Computed values

Calculations on tetragonal Zn2TiMoN4 (I4/mmm, no. 139) with r²SCAN (remark: the magnetic order is undecided) yield a largest atomic moment of 0.48 μB, a magnetisation of 0.10 T, a size of the spin polarisation at Fermi level of 20 % and a lead of parallel spins over the best other order of 1 meV per magnetic atom.
With r²SCAN+rVV10, we obtain for monoclinic MnNi2Bi (C2/m, no. 12) a largest atomic moment of 3.79 μB, a magnetisation of 0.46 T, a size of the spin polarisation at Fermi level of 24 % and a lead of parallel spins over the best other order of -37 meV per magnetic atom.
Calculations on monoclinic CsBeVS3 (P2_1/m, no. 11) with r²SCAN yield a largest atomic moment of 1.74 μB, a magnetisation of 0.00 T and a lead of parallel spins over the best other order of -3 meV per magnetic atom.
With r²SCAN+rVV10, we obtain for triclinic Y2RuO5(O2) (P-1, no. 2) a largest atomic moment of 1.30 μB, a magnetisation of 0.00 T and a lead of parallel spins over the best other order of -102 meV per magnetic atom.
With r²SCAN+rVV10, we obtain for monoclinic PtVSbS6 (P2_1/m, no. 11) (remark: the magnetic order is undecided) a largest atomic moment of 1.23 μB, a magnetisation of 0.07 T and a size of the spin polarisation at Fermi level of 51 %.
With r²SCAN, we obtain for rhombohedral Y4B (R-3m, no. 166) a largest atomic moment of 0.48 μB, a magnetisation of 0.18 T, a size of the spin polarisation at Fermi level of 21 % and a lead of parallel spins over the best other order of 5 meV per magnetic atom.
With r²SCAN, we obtain for hexagonal Mg4Ti3VN8 (P6_3/mmc, no. 194) (remark: the magnetic order is undecided) a largest atomic moment of 0.85 μB, a magnetisation of 0.08 T, a size of the spin polarisation at Fermi level of 62 % and a lead of parallel spins over the best other order of 0.0 meV per magnetic atom.
Calculations on hexagonal Cr4AlC3 (P6_3/mmc, no. 194) with r²SCAN yield a largest atomic moment of 1.73 μB, a magnetisation of 0.00 T, a size of the spin polarisation at Fermi level of 11 % and a lead of parallel spins over the best other order of -46.1 meV per magnetic atom.
With r²SCAN, we obtain for cubic TiCo2Zn (Fm-3m, no. 225) a largest atomic moment of 1.17 μB, a magnetisation of 0.00 T, a size of the spin polarisation at Fermi level of 0.00 % and a lead of parallel spins over the best other order of -44.6 meV per magnetic atom.
With r²SCAN, we obtain for Sr3IrO5 (P-1) (remark: the magnetic order is undecided) a largest atomic moment of 0.59 μB, a magnetisation of 0.06 T, a size of the spin polarisation at Fermi level of 91 % and a lead of parallel spins over the best other order of 1 meV per magnetic atom.
With r²SCAN, we obtain for tetragonal CoZn (P4/mmm, no. 123) a largest atomic moment of 1.82 μB, a magnetisation of 0.00 T, a size of the spin polarisation at Fermi level of 0.00 % and a lead of parallel spins over the best other order of -33 meV per magnetic atom.
With r²SCAN+U, we obtain for monoclinic CuMgFeO3 (P2_1/m, no. 11) a largest atomic moment of 3.98 μB, a magnetisation of 0.00 T and a lead of parallel spins over the best other order of -10 meV per magnetic atom.
With r²SCAN+U, we obtain for monoclinic MoSbO4 (Cc, no. 9) a largest atomic moment of 0.53 μB, a magnetisation of 0.14 T and a lead of parallel spins over the best other order of 2 meV per magnetic atom.
With r²SCAN+rVV10, we obtain for hexagonal Ge2TaSe4 (P-6m2, no. 187) a largest atomic moment of 0.29 μB, a magnetisation of 0.00 T, a size of the spin polarisation at Fermi level of 0.00 % and a lead of parallel spins over the best other order of -11 meV per magnetic atom.
With r²SCAN, we obtain for orthorhombic Nb2V5MnSiB4 (Imm2, no. 44) (remark: the magnetic order is undecided) a largest atomic moment of 2.56 μB, a magnetisation of 0.00 T and a size of the spin polarisation at Fermi level of 0.00 %.
With r²SCAN, we obtain for rhombohedral Mn2Be17 (R-3m, no. 166) a largest atomic moment of 3.20 μB, a magnetisation of 0.39 T, a size of the spin polarisation at Fermi level of 36 % and a lead of parallel spins over the best other order of 143 meV per magnetic atom.
Calculations on tetragonal Nb3V2Mn7 (P4/mmm, no. 123) with r²SCAN yield a largest atomic moment of 3.62 μB, a magnetisation of 0.00 T and a size of the spin polarisation at Fermi level of 0.00 %.
With r²SCAN+rVV10, we obtain for tetragonal HgGeMoBr6 (P4/nmm, no. 129) a largest atomic moment of 1.82 μB, a magnetisation of 0.00 T, a size of the spin polarisation at Fermi level of 0.00 % and a lead of parallel spins over the best other order of -6 meV per magnetic atom.
With r²SCAN+U+rVV10, we obtain for orthorhombic FeRhO2(SO4) (Fddd, no. 70) a largest atomic moment of 3.67 μB, a magnetisation of 0.00 T and a lead of parallel spins over the best other order of -33 meV per magnetic atom.
With r²SCAN, we obtain for Rb3RhO2 (P41212) (remark: the magnetic order is undecided) a largest atomic moment of 1.06 μB, a magnetisation of 0.15 T and a lead of parallel spins over the best other order of 1 meV per magnetic atom.
With r²SCAN+U+rVV10, we obtain for BiCoMn2O6 (Pca21) a largest atomic moment of 3.33 μB, a magnetisation of 0.43 T and a lead of parallel spins over the best other order of -19 meV per magnetic atom.
Calculations on Cr2NbO6 (Pc) with r²SCAN+U (remark: the magnetic order is undecided) yield a largest atomic moment of 2.41 μB, a magnetisation of 0.62 T, a size of the spin polarisation at Fermi level of 100 % and a lead of parallel spins over the best other order of 0.0 meV per magnetic atom.
With r²SCAN, we obtain for monoclinic Mn2Au3Si (P2_1/m, no. 11) (remark: the magnetic order is undecided) a largest atomic moment of 4.20 μB, a magnetisation of 0.15 T, a size of the spin polarisation at Fermi level of 3 % and a lead of parallel spins over the best other order of -77 meV per magnetic atom.
Calculations on hexagonal Re2FeB (P6_3/mmc, no. 194) with r²SCAN yield a largest atomic moment of 3.10 μB, a magnetisation of 0.00 T, a size of the spin polarisation at Fermi level of 0.00 % and a lead of parallel spins over the best other order of -148 meV per magnetic atom.